Computed values

crystal	system	functional	remark	energy of segregation from the same kind of site in bulk RuAl to the most stable site (negative if bound) [eV]
Si substituting for Al at the Σ7 (321)[-111] symmetric tilt grain boundary in CsCl-type RuAl	1.0 solute atoms per nm²	GGA-PBEsol	not checked against measurements	-0.23